DFT results

With ωB97M-V//ωB97X-D3(BJ), we obtain for gaseous [CuI]2 (name: copper monoiodide dimer) a vertical ionization energy of 8.88 eV.
With HSE06, we obtain for the Sb interstitial in cubic diamond (C) (lowest-energy state along the hop path) (remark: a rival form or path lies close; the same calculation in r2SCAN missed its lab check) a minimum principal component of the elastic dipole tensor for q = 0 (positive = expansive) of 63.6 eV, a P_2 (q = 0), elastic dipole tensor eigenvalue with P_1 ≤ P_2 ≤ P_3 (positive for expansion) of 66.6 eV and a P_1 in the 0 charge state (elastic dipole principal values ordered P_1 ≥ P_2 ≥ P_3, positive for dilatation of the crystal) of 115.7 eV.